Computed values

Q: What does DD-RSH-CAM give for Nb on Zr's site in monoclinic ZrO2 (P21/c) (remark: less sure for a partly filled d or f shell; this method missed its lab check)?
A: The E(+/0) - E_VBM is 4.38 eV, the E_CBM - E(+/0) is 1.91 eV, the E(0/-) - E_VBM is 5.02 eV and the E_CBM - E(0/-) is 1.27 eV.

Task: estimate the DD-RSH-CAM result for Li_Ga in ZnInGaO4 (R3m).
Answer: ZPL of the conduction-band-to-defect transition (initial charge state 0) 2.42 eV, relaxation energy for electron capture in charge state 0 1.30 eV, mean phonon energy ħω for electron capture at q = 0 54 meV, Huang–Rhys factor (lower bound) for electron capture in the 0 charge state 24.0, classical NMP barrier (e⁻ capture, initial charge state 0) 0.24 eV and PL band maximum ħω_max for radiative capture of a CBM electron in charge state 0 1.12 eV

Q: What does HSE06 on r²SCAN geometries give for an extra Ru atom in amorphous La2O3 (charge +2, Fermi level at mid-gap, mean over cells' lowest sites) (remark: not checked against measurements; a learned potential made the glass; the glass settled further in some cells; this method may prefer other sites)?
A: The dissolution energy with respect to a free Ru atom is -4.85 eV.

Task: estimate the PBEsol at r²SCAN's lattice result for the (H_i–N_i) defect complex in wurtzite GaN (P6_3mc) (charge 0, C1 symmetry, local vibrational mode: the 3rd highest of 8, a bend or wag of H across its bond to N).
Answer: wave number within the harmonic approximation 1091 cm^-1